Simulation summary

Q: What does r2SCAN+rVV10 give for C14H19CrNO2S2 (space group P-1)?
A: The mean Bader basin volume (N) is 10.3 Å³, the mean Bader basin volume (H) is 6.3 Å³, the mean Bader basin volume (Cr) is 8.6 Å³, the mean Bader basin volume (C) is 9.4 Å³, the mean Bader basin volume (O) is 19.0 Å³ and the mean Bader basin volume (S) is 26.5 Å³.